{"formula": "As8Te9", "sg": "R-3m", "case": "holes", "xc": "HSE06 + spin-orbit coupling", "Seebeck coefficient α for a doping density of 1e+18/cm³ at room temperature [uV/K]": -67, "Seebeck coefficient α for a doping density of 1e+19/cm³ at room temperature [uV/K]": -50, "Seebeck coefficient α for a doping density of 1e+20/cm³ at room temperature [uV/K]": 73, "Seebeck coefficient α for a doping density of 1e+21/cm³ at room temperature [uV/K]": 40}
{"formula": "YPd2Sb", "sg": "Fm-3m", "case": "holes", "xc": "r²SCAN + spin-orbit coupling", "remark": "The undoped crystal's own electrons and holes change the coefficient by 10 μV/K or more up to 10²¹ per cm³ at 300 K, up to 10²¹ at 600 K and up to 10²¹ at 900 K, and the second set's often at heavier doping and lower temperature too. Those values, of which some even have their sign reversed, hang on the overlap, and on giving electrons and holes the same relaxation time. HSE06 gives these bands no gap", "Seebeck coefficient α for a doping density of 1e+18/cm³ at room temperature [uV/K]": -6, "Seebeck coefficient α for a doping density of 1e+19/cm³ at room temperature [uV/K]": -6, "Seebeck coefficient α for a doping density of 1e+20/cm³ at room temperature [uV/K]": -6, "Seebeck coefficient α for a doping density of 1e+21/cm³ at room temperature [uV/K]": -11}